Q: What does r²SCAN give for the (11-20) surface of ThNi5 in P6/mmm?
A: The work function is 3.97 eV.

Q: What does r²SCAN give for the (113) surface of Ni6PdSi in P4/mmm?
A: The work function is 4.79 eV.